single Rh adatom on the Rh_0.75Ni_0.25 surface alloy on Rh(111) (alloyed in the top layer only); GGA-PBEsol (remark: functionals disagree on its spin; the added element's arrangement is assumed); adatom–Rh bond length (shortest) at the lowest-barrier diffusion transition state 2.37 angstrom; saddle-point height over the outermost atom of the clean surface, lowest-energy hopping path 1.86 angstrom; Bader charge at the saddle point for the most favorable hop -0.01 e; absolute Hirshfeld spin moment of the adatom at the saddle point of the easiest hop 0.27 Bohr magnetons